Relaxed structures from a DFT study of Be on Ga's site next to a vacancy of As in GaAs (F-43m)

They can include metastable forms and reference structures, such as a clean host or a free molecule. Learned potentials proposed many of the starting structures, and made any amorphous part.

A periodic cell (As107BeGa107, charge -2), relaxed in HSE06:
215
Lattice="0 0 -17.0037 17.0042 0 0 0 -17.0043 0" pbc="T T T"
Ga 14.194 -14.151 -17
Ga 2.783 -14.13 -17.002
Be 2.536 -8.203 -16.704
As 6.903 -10.004 -15.736
As 1.494 -9.846 -15.654
As 4.16 -7.147 -15.65
As 1.406 -15.596 -15.588
As 7.086 -15.588 -15.584
As 12.758 -15.577 -15.591
As 9.908 -12.747 -15.59
As 15.625 -12.724 -15.604
As 12.752 -9.918 -15.596
As 9.857 -7.126 -15.628
As 15.598 -7.086 -15.589
As 7.052 -4.294 -15.617
As 12.732 -4.272 -15.599
As 1.412 -4.25 -15.584
As 4.251 -1.414 -15.589
As 9.913 -1.432 -15.597
As 15.574 -1.421 -15.588
As 4.23 -12.804 -15.541
Ga 8.403 -11.32 -14.259
Ga 2.83 -17.002 -14.172
Ga 14.168 -16.998 -14.168
Ga 0.001 -14.164 -14.175
Ga 5.661 -14.186 -14.151
Ga 11.334 -14.159 -14.174
Ga 2.83 -11.313 -14.196
Ga 14.187 -11.333 -14.187
Ga 0.03 -8.519 -14.191
Ga 5.621 -8.533 -14.241
Ga 11.301 -8.513 -14.199
Ga 2.842 -5.679 -14.181
Ga 8.482 -5.689 -14.191
Ga 14.165 -5.68 -14.182
Ga 5.665 -2.852 -14.188
Ga 11.331 -2.845 -14.177
Ga 16.999 -2.833 -14.17
Ga 8.5 -0.006 -14.178
As 9.92 -15.589 -12.759
As 7.08 -12.753 -12.757
As 1.415 -12.737 -12.762
As 12.765 -12.747 -12.761
As 4.244 -9.919 -12.751
As 9.871 -9.937 -12.802
As 15.598 -9.916 -12.761
As 1.413 -7.079 -12.75
As 7.052 -7.115 -12.797
As 12.732 -7.096 -12.775
As 4.246 -4.25 -12.753
As 9.907 -4.267 -12.769
As 15.576 -4.254 -12.757
As 7.081 -1.429 -12.763
As 12.749 -1.42 -12.756
As 4.245 -15.601 -12.737
As 15.589 -15.58 -12.748
As 1.411 -1.413 -12.748
Ga 11.325 -11.327 -11.367
Ga 8.485 -8.508 -11.364
Ga 14.166 -8.501 -11.355
Ga 5.665 -5.687 -11.354
Ga 0.006 -16.991 -11.324
Ga 2.834 -14.154 -11.339
Ga 8.505 -14.164 -11.342
Ga 14.179 -14.159 -11.327
Ga 0.006 -11.334 -11.332
Ga 5.664 -11.335 -11.338
Ga 2.83 -8.502 -11.334
Ga 11.331 -5.675 -11.347
Ga 16.999 -5.666 -11.335
Ga 2.83 -2.826 -11.328
Ga 8.499 -2.844 -11.345
Ga 14.17 -2.832 -11.334
Ga 5.666 -0.011 -11.335
Ga 11.338 0.002 -11.337
As 1.422 -15.566 -9.902
As 7.087 -15.592 -9.925
As 12.762 -15.586 -9.917
As 9.935 -12.753 -9.929
As 4.25 -12.746 -9.912
As 15.598 -12.745 -9.901
As 1.418 -9.917 -9.909
As 7.084 -9.916 -9.921
As 12.76 -9.923 -9.928
As 4.251 -7.086 -9.917
As 9.913 -7.095 -9.934
As 15.574 -7.084 -9.924
As 7.081 -4.261 -9.931
As 12.749 -4.254 -9.923
As 1.412 -4.245 -9.914
As 4.245 -1.399 -9.9
As 9.919 -1.422 -9.925
As 15.591 -1.412 -9.914
Ga 2.845 -16.963 -8.461
Ga 14.184 -16.993 -8.491
Ga 5.672 -14.171 -8.502
Ga 11.353 -14.162 -8.498
Ga 0.025 -14.14 -8.465
Ga 2.852 -11.317 -8.476
Ga 8.517 -11.333 -8.515
Ga 14.193 -11.32 -8.477
Ga 5.659 -8.511 -8.488
Ga 11.345 -8.502 -8.51
Ga 16.993 -8.499 -8.499
Ga 2.829 -5.671 -8.5
Ga 8.5 -5.677 -8.508
Ga 14.168 -5.665 -8.495
Ga 0.007 -2.821 -8.487
Ga 5.665 -2.834 -8.513
Ga 11.338 -2.834 -8.501
Ga 8.506 -0.001 -8.503
As 9.935 -15.591 -7.089
As 15.602 -15.571 -7.07
As 7.111 -12.763 -7.11
As 12.771 -12.747 -7.072
As 4.257 -9.908 -7.051
As 9.928 -9.917 -7.091
As 1.406 -7.086 -7.095
As 7.085 -7.083 -7.086
As 12.758 -7.088 -7.074
As 9.92 -4.256 -7.088
As 4.244 -4.235 -7.098
As 15.59 -4.246 -7.077
As 1.423 -1.398 -7.063
As 7.086 -1.423 -7.09
As 12.762 -1.415 -7.084
As 4.252 -15.527 -7.026
As 1.435 -12.712 -7.038
As 15.627 -9.921 -7.041
Ga 11.355 -16.999 -5.661
Ga 8.515 -14.175 -5.673
Ga 5.718 -11.354 -5.671
Ga 11.342 -11.332 -5.661
Ga 8.502 -8.507 -5.665
Ga 0.001 -5.675 -5.661
Ga 11.334 -5.67 -5.657
Ga 5.661 -5.649 -5.683
Ga 2.834 -2.837 -5.65
Ga 8.506 -2.839 -5.663
Ga 14.181 -2.824 -5.656
Ga 5.672 0.001 -5.669
Ga 0.026 -16.964 -5.637
Ga 2.866 -14.057 -5.558
Ga 14.21 -14.141 -5.64
Ga 2.775 -8.508 -5.628
Ga 14.194 -8.498 -5.65
Ga 0.11 -11.251 -5.549
As 7.112 -15.613 -4.262
As 9.92 -12.753 -4.25
As 7.079 -9.904 -4.256
As 4.221 -7.038 -4.306
As 7.079 -4.253 -4.252
As 9.936 -1.426 -4.252
As 12.772 -15.573 -4.246
As 1.439 -15.537 -4.21
As 15.637 -12.723 -4.226
As 12.76 -9.917 -4.242
As 9.909 -7.088 -4.244
As 15.627 -7.105 -4.222
As 1.416 -4.262 -4.235
As 12.767 -4.259 -4.245
As 4.25 -1.408 -4.244
As 15.6 -1.397 -4.242
As 4.323 -12.63 -4.127
As 1.631 -9.99 -4.064
Ga 5.722 -14.174 -2.852
Ga 5.303 -8.747 -2.907
Ga 2.854 -16.977 -2.813
Ga 14.199 -16.974 -2.819
Ga 11.343 -14.164 -2.83
Ga 0.122 -14.036 -2.758
Ga 8.474 -11.347 -2.84
Ga 14.197 -11.322 -2.82
Ga 0.098 -8.539 -2.835
Ga 11.325 -8.513 -2.828
Ga 8.4 -5.759 -2.821
Ga 2.827 -5.695 -2.806
Ga 14.189 -5.687 -2.832
Ga 11.327 -2.864 -2.828
Ga 0.007 -2.83 -2.831
Ga 5.663 -2.835 -2.832
Ga 8.518 -0.013 -2.831
Ga 3.814 -10.852 -2.334
As 1.639 -12.551 -1.47
As 6.896 -7.238 -1.502
As 4.258 -15.551 -1.406
As 9.934 -15.598 -1.416
As 15.635 -15.533 -1.421
As 7.091 -12.769 -1.4
As 12.76 -12.744 -1.415
As 9.892 -9.922 -1.421
As 15.622 -9.912 -1.413
As 12.753 -7.094 -1.417
As 9.869 -4.3 -1.436
As 15.598 -4.259 -1.415
As 4.243 -4.248 -1.418
As 1.419 -1.406 -1.416
As 7.084 -1.417 -1.415
As 12.763 -1.425 -1.422
As 1.493 -7.155 -1.344
Ga 5.325 -11.406 -0.248
Ga 5.66 -16.99 -0.008
Ga 16.994 -17 0.002
Ga 8.509 -14.174 -0.006
Ga 0.092 -11.329 -0.029
Ga 11.324 -11.33 -0.01
Ga 8.382 -8.542 -0.039
Ga 14.189 -8.51 -0.008
Ga 0.028 -5.69 -0.02
Ga 5.62 -5.739 -0.03
Ga 11.302 -5.697 -0.011
Ga 8.484 -2.861 -0.006
Ga 14.167 -2.853 0
Ga 2.83 -2.833 0.001
Ga 11.347 -0.01 -0.001

A periodic cell (As107BeGa107, charge -1, net moment 1 μB), relaxed in HSE06:
215
Lattice="0 0 -17.0037 17.0042 0 0 0 -17.0043 0" pbc="T T T"
Ga 11.322 -5.682 -17.001
Ga 16.997 -5.656 -16.983
Ga 14.138 -2.871 -16.967
As 1.365 -15.793 -15.797
As 7.067 -15.596 -15.607
As 12.764 -15.597 -15.6
As 4.221 -12.8 -15.619
As 9.923 -12.76 -15.592
As 15.602 -12.779 -15.606
As 1.418 -9.924 -15.592
As 7.071 -9.935 -15.591
As 12.762 -9.931 -15.588
As 4.251 -7.081 -15.59
As 9.909 -7.102 -15.583
As 15.585 -7.091 -15.579
As 7.089 -4.253 -15.585
As 12.717 -4.275 -15.563
As 1.427 -4.244 -15.594
As 15.611 -1.45 -15.636
As 4.24 -1.433 -15.626
As 9.919 -1.417 -15.587
Ga 0.026 -14.292 -14.293
Ga 5.656 -14.18 -14.184
Ga 11.345 -14.181 -14.179
Ga 2.83 -11.366 -14.19
Ga 14.187 -11.357 -14.178
Ga 8.5 -11.344 -14.175
Ga 0.005 -8.508 -14.168
Ga 5.66 -8.508 -14.173
Ga 11.34 -8.513 -14.169
Ga 2.833 -5.664 -14.173
Ga 8.499 -5.673 -14.164
Ga 14.165 -5.677 -14.161
Ga 16.997 -2.855 -14.182
Ga 5.658 -2.83 -14.189
Ga 11.322 -2.837 -14.156
Ga 2.819 -0.011 -14.237
Ga 8.491 -0.001 -14.181
Ga 14.203 -0.015 -14.21
As 4.228 -15.602 -12.783
As 9.921 -15.593 -12.762
As 15.604 -15.606 -12.78
As 1.402 -12.816 -12.817
As 7.078 -12.761 -12.763
As 12.76 -12.762 -12.758
As 4.239 -9.933 -12.761
As 9.916 -9.926 -12.754
As 15.593 -9.93 -12.754
As 4.251 -4.248 -12.757
As 1.419 -1.424 -12.777
As 7.081 -1.42 -12.758
As 12.771 -1.421 -12.771
As 1.419 -7.089 -12.749
As 7.076 -7.089 -12.749
As 12.752 -7.095 -12.743
As 9.909 -4.255 -12.736
As 15.585 -4.259 -12.747
Ga 2.829 -14.18 -11.356
Ga 14.189 -14.181 -11.354
Ga 0.01 -11.368 -11.361
Ga 5.652 -0.003 -11.354
Ga 8.501 -14.175 -11.345
Ga 5.665 -11.34 -11.342
Ga 11.341 -11.341 -11.34
Ga 2.832 -8.509 -11.329
Ga 8.501 -8.503 -11.335
Ga 14.179 -8.509 -11.329
Ga 0.005 -5.67 -11.33
Ga 5.66 -5.665 -11.33
Ga 11.34 -5.669 -11.324
Ga 2.828 -2.83 -11.344
Ga 8.492 -2.831 -11.324
Ga 14.175 -2.835 -11.333
Ga 0.012 -0.013 -11.349
Ga 11.35 -0.004 -11.346
As 1.418 -15.591 -9.924
As 7.074 -15.589 -9.933
As 12.77 -15.592 -9.924
As 4.242 -12.757 -9.93
As 9.919 -12.755 -9.924
As 15.595 -12.762 -9.923
As 1.41 -9.925 -9.913
As 7.08 -9.918 -9.92
As 12.754 -9.921 -9.917
As 4.239 -7.077 -9.905
As 9.917 -7.084 -9.912
As 15.593 -7.084 -9.908
As 1.418 -4.246 -9.914
As 7.071 -4.247 -9.903
As 12.762 -4.25 -9.907
As 4.245 -1.416 -9.92
As 9.928 -1.417 -9.917
As 15.595 -1.416 -9.918
Ga 2.834 -17.002 -8.496
Ga 8.494 -17.001 -8.51
Ga 14.189 -17.002 -8.489
Ga 0.006 -14.178 -8.497
Ga 5.662 -14.171 -8.508
Ga 11.346 -14.17 -8.511
Ga 2.834 -11.34 -8.498
Ga 8.503 -11.334 -8.504
Ga 14.182 -11.334 -8.504
Ga 0.01 -8.477 -8.47
Ga 5.665 -8.496 -8.498
Ga 11.341 -8.498 -8.497
Ga 8.5 -5.662 -8.494
Ga 14.187 -5.66 -8.481
Ga 2.83 -5.648 -8.472
Ga 0.01 -2.823 -8.49
Ga 5.647 -2.83 -8.481
Ga 11.349 -2.827 -8.488
As 4.255 -15.584 -7.082
As 9.916 -15.582 -7.099
As 15.609 -15.592 -7.063
As 1.422 -12.761 -7.077
As 7.08 -12.747 -7.091
As 12.76 -12.749 -7.089
As 4.242 -9.908 -7.082
As 9.919 -9.914 -7.083
As 15.595 -9.915 -7.076
As 7.078 -7.075 -7.077
As 12.76 -7.08 -7.077
As 9.923 -4.246 -7.078
As 15.602 -4.232 -7.059
As 1.421 -1.408 -7.071
As 7.081 -1.412 -7.081
As 12.773 -1.413 -7.067
As 1.402 -7.021 -7.022
As 4.221 -4.219 -7.038
Ga 11.329 -17.001 -5.678
Ga 8.504 -14.163 -5.675
Ga 14.176 -14.169 -5.669
Ga 0.005 -11.341 -5.66
Ga 5.662 -11.33 -5.668
Ga 11.346 -11.327 -5.668
Ga 2.829 -8.482 -5.658
Ga 8.501 -8.493 -5.663
Ga 14.189 -8.484 -5.657
Ga 5.656 -5.654 -5.658
Ga 11.345 -5.658 -5.658
Ga 8.497 -2.832 -5.662
Ga 5.658 -0.007 -5.651
Ga 0.035 -16.995 -5.622
Ga 2.823 -14.189 -5.649
Ga 2.817 -2.784 -5.585
Ga 14.206 -2.813 -5.628
Ga 0.026 -5.545 -5.546
As 7.091 -15.579 -4.259
As 12.729 -15.57 -4.268
As 4.255 -12.756 -4.254
As 9.916 -12.739 -4.256
As 9.921 -1.415 -4.253
As 1.506 -15.659 -4.179
As 15.609 -12.775 -4.246
As 1.418 -9.914 -4.247
As 7.074 -9.905 -4.249
As 12.77 -9.914 -4.246
As 4.228 -7.055 -4.236
As 9.921 -7.076 -4.245
As 15.604 -7.058 -4.232
As 7.067 -4.231 -4.242
As 12.764 -4.238 -4.241
As 15.625 -1.399 -4.194
As 4.198 -1.33 -4.178
As 1.365 -4.041 -4.045
Be 3.137 -16.717 -3.121
Ga 14.158 -16.973 -2.865
Ga 8.504 -16.999 -2.839
Ga 0.034 -14.216 -2.843
Ga 5.658 -14.187 -2.827
Ga 11.329 -14.16 -2.837
Ga 2.834 -11.342 -2.836
Ga 8.495 -11.328 -2.837
Ga 14.189 -11.349 -2.836
Ga 0.012 -8.489 -2.821
Ga 5.652 -8.484 -2.831
Ga 11.35 -8.492 -2.83
Ga 8.491 -5.657 -2.833
Ga 2.819 -5.602 -2.823
Ga 14.203 -5.627 -2.818
Ga 5.642 -2.795 -2.833
Ga 11.342 -2.823 -2.824
Ga 0.059 -2.435 -2.407
As 4.198 -15.66 -1.504
As 9.921 -15.585 -1.419
As 15.624 -15.643 -1.435
As 1.421 -12.767 -1.426
As 7.081 -12.757 -1.422
As 12.773 -12.77 -1.421
As 4.245 -9.918 -1.418
As 9.928 -9.921 -1.417
As 15.595 -9.92 -1.418
As 1.419 -7.061 -1.41
As 7.081 -7.081 -1.414
As 12.771 -7.067 -1.413
As 9.919 -4.251 -1.417
As 4.241 -4.213 -1.401
As 15.612 -4.201 -1.384
As 7.095 -1.413 -1.421
As 12.768 -1.416 -1.418
Ga 0.058 -0.426 -0.399
Ga 2.817 -14.253 -0.05
Ga 2.716 -2.74 -0.096
Ga 8.497 -14.176 -0.002
Ga 14.205 -14.21 -0.021
Ga 5.648 -11.357 -0.004
Ga 0.01 -11.348 -0.011
Ga 11.349 -11.35 -0.007
Ga 2.828 -8.494 -0.004
Ga 8.492 -8.514 -0.003
Ga 14.175 -8.505 0.001
Ga 5.659 -5.65 -0.004
Ga 8.502 -2.834 0
Ga 5.641 -0.001 -0.039
Ga 11.342 -0.009 -0.01

A periodic cell (As107BeGa107), relaxed in HSE06:
215
Lattice="0 0 -17.0037 17.0042 0 0 0 -17.0043 0" pbc="T T T"
Ga 5.661 -17.003 -16.998
Ga 11.373 -16.954 -16.992
Ga 2.793 -14.206 -16.99
Ga 5.656 -11.352 -16.999
Ga 0.031 -11.315 -16.973
Ga 2.847 -8.495 -16.998
Ga 0.017 -5.679 -16.987
Ga 5.677 -5.659 -16.999
Ga 11.353 -5.66 -17.001
Ga 14.251 -2.833 -16.979
Be 0.305 -0.304 -16.699
As 12.953 -15.534 -15.773
As 1.354 -15.673 -15.65
As 15.682 -1.359 -15.65
As 7.087 -15.587 -15.588
As 4.23 -12.772 -15.59
As 9.944 -12.765 -15.602
As 15.613 -12.791 -15.647
As 1.436 -9.894 -15.568
As 7.089 -9.933 -15.59
As 12.766 -9.925 -15.595
As 4.266 -7.081 -15.581
As 9.929 -7.085 -15.591
As 15.59 -7.089 -15.582
As 1.428 -4.255 -15.576
As 7.1 -4.239 -15.587
As 12.774 -4.232 -15.592
As 4.252 -1.42 -15.58
As 9.947 -1.394 -15.597
Ga 11.448 -14.188 -14.277
Ga 2.822 -16.993 -14.182
Ga 8.519 -16.996 -14.175
Ga 14.219 -16.991 -14.241
Ga 0.014 -14.206 -14.211
Ga 5.663 -14.173 -14.174
Ga 8.517 -11.35 -14.177
Ga 14.187 -11.373 -14.214
Ga 2.838 -11.341 -14.166
Ga 0.006 -8.495 -14.157
Ga 5.678 -8.51 -14.168
Ga 11.346 -8.509 -14.176
Ga 2.844 -5.67 -14.16
Ga 8.511 -5.667 -14.172
Ga 14.177 -5.664 -14.171
Ga 0 -2.826 -14.178
Ga 5.675 -2.829 -14.167
Ga 11.352 -2.821 -14.174
As 4.247 -15.59 -12.757
As 9.978 -15.572 -12.811
As 15.597 -15.59 -12.767
As 1.414 -12.772 -12.774
As 7.089 -12.759 -12.76
As 12.773 -12.766 -12.777
As 9.924 -9.923 -12.76
As 15.592 -9.942 -12.775
As 7.091 -7.084 -12.754
As 12.759 -7.087 -12.759
As 9.929 -4.243 -12.761
As 15.594 -4.246 -12.755
As 1.424 -1.42 -12.752
As 7.096 -1.408 -12.755
As 12.784 -1.389 -12.794
As 4.256 -9.924 -12.748
As 1.423 -7.081 -12.738
As 4.258 -4.246 -12.746
Ga 11.353 -16.999 -11.364
Ga 8.527 -14.177 -11.364
Ga 11.345 -11.349 -11.356
Ga 14.178 -8.516 -11.352
Ga 14.176 -2.816 -11.356
Ga 0.006 -17.003 -11.343
Ga 2.83 -14.173 -11.341
Ga 14.184 -14.177 -11.349
Ga 0.005 -11.352 -11.349
Ga 5.672 -11.344 -11.332
Ga 2.836 -8.51 -11.326
Ga 8.506 -8.506 -11.34
Ga 0.005 -5.659 -11.327
Ga 5.671 -5.669 -11.333
Ga 11.341 -5.667 -11.343
Ga 2.837 -2.829 -11.329
Ga 8.507 -2.832 -11.339
Ga 5.666 0.001 -11.338
As 1.416 -15.587 -9.917
As 7.08 -15.578 -9.924
As 12.758 -15.586 -9.928
As 4.244 -12.759 -9.915
As 9.922 -12.756 -9.929
As 15.589 -12.757 -9.922
As 1.414 -9.933 -9.915
As 7.084 -9.919 -9.92
As 12.755 -9.926 -9.931
As 4.25 -7.084 -9.913
As 9.92 -7.082 -9.925
As 15.591 -7.094 -9.924
As 1.417 -4.239 -9.904
As 7.086 -4.246 -9.918
As 12.758 -4.238 -9.935
As 4.249 -1.408 -9.908
As 9.927 -1.405 -9.933
As 15.59 -1.411 -9.922
Ga 2.829 -16.996 -8.485
Ga 14.173 -16.999 -8.508
Ga -0.001 -14.171 -8.5
Ga 5.64 -14.177 -8.478
Ga 11.34 -14.17 -8.511
Ga 2.827 -11.35 -8.487
Ga 8.497 -11.343 -8.508
Ga 14.173 -11.337 -8.507
Ga -0.001 -8.513 -8.493
Ga 5.664 -8.506 -8.498
Ga 11.335 -8.506 -8.514
Ga 2.832 -5.667 -8.493
Ga 8.499 -5.669 -8.505
Ga 14.168 -5.664 -8.518
Ga 0 -2.814 -8.489
Ga 5.665 -2.832 -8.497
Ga 11.333 -2.832 -8.514
Ga 8.492 -0.001 -8.512
As 9.908 -15.58 -7.096
As 15.584 -15.586 -7.081
As 1.402 -12.765 -7.061
As 7.075 -12.756 -7.082
As 12.747 -12.747 -7.089
As 4.244 -9.923 -7.08
As 9.91 -9.918 -7.094
As 15.585 -9.933 -7.072
As 1.413 -7.085 -7.076
As 7.079 -7.082 -7.084
As 12.75 -7.078 -7.101
As 15.593 -4.254 -7.088
As 4.243 -4.243 -7.075
As 9.913 -4.244 -7.091
As 1.407 -1.394 -7.057
As 7.071 -1.405 -7.078
As 12.755 -1.416 -7.09
As 4.193 -15.572 -7.026
Ga 5.64 -16.999 -5.651
Ga 8.493 -14.17 -5.664
Ga 14.193 -14.137 -5.678
Ga 5.648 -11.349 -5.659
Ga 11.331 -11.326 -5.674
Ga 2.828 -8.509 -5.659
Ga 8.49 -8.506 -5.669
Ga 14.169 -8.49 -5.682
Ga 0.003 -5.66 -5.652
Ga 5.661 -5.667 -5.663
Ga 11.325 -5.672 -5.679
Ga 14.158 -2.852 -5.679
Ga 2.83 -2.821 -5.653
Ga 8.49 -2.832 -5.671
Ga 11.311 -0.012 -5.693
Ga 0.012 -16.954 -5.631
Ga 2.727 -14.188 -5.556
Ga 16.997 -11.356 -5.636
As 12.722 -15.541 -4.282
As 9.915 -12.747 -4.257
As 12.733 -9.883 -4.271
As 9.903 -7.078 -4.255
As 15.589 -7.088 -4.252
As 12.751 -4.263 -4.254
As 15.628 -1.444 -4.25
As 7.076 -15.586 -4.247
As 4.227 -12.766 -4.232
As 15.571 -12.765 -4.2
As 1.409 -9.925 -4.238
As 7.073 -9.926 -4.249
As 4.246 -7.087 -4.245
As 1.412 -4.232 -4.231
As 7.069 -4.238 -4.247
As 4.21 -1.389 -4.22
As 9.914 -1.416 -4.25
As 1.231 -15.534 -4.052
Ga 13.943 -0.208 -3.062
Ga 14.137 -11.302 -2.867
Ga 2.763 -16.991 -2.785
Ga 8.496 -16.999 -2.831
Ga 5.656 -14.177 -2.82
Ga 11.326 -14.137 -2.811
Ga 2.79 -11.373 -2.817
Ga 8.497 -11.337 -2.832
Ga 5.652 -8.516 -2.827
Ga 11.322 -8.49 -2.835
Ga 16.998 -8.506 -2.821
Ga 2.833 -5.664 -2.827
Ga 8.486 -5.664 -2.836
Ga 14.17 -5.681 -2.835
Ga 11.325 -2.852 -2.846
Ga 0.025 -2.833 -2.754
Ga 5.648 -2.816 -2.828
Ga 16.616 -14.229 -2.466
As 4.238 -15.59 -1.407
As 9.923 -15.586 -1.421
As 1.357 -12.791 -1.392
As 7.082 -12.757 -1.416
As 12.804 -12.765 -1.434
As 4.229 -9.942 -1.412
As 9.933 -9.933 -1.419
As 15.588 -9.931 -1.416
As 1.422 -7.089 -1.414
As 7.081 -7.094 -1.413
As 12.753 -7.088 -1.415
As 9.916 -4.254 -1.412
As 15.594 -4.28 -1.411
As 4.249 -4.246 -1.41
As 7.083 -1.411 -1.415
As 12.754 -1.444 -1.377
As 1.354 -1.359 -1.322
Ga 14.538 -14.229 -0.388
Ga 8.504 -14.171 -0.002
Ga 11.368 -11.356 -0.007
Ga 8.511 -8.513 -0.001
Ga 14.183 -8.506 -0.006
Ga 2.826 -2.826 -0.001
Ga 8.515 -2.814 0
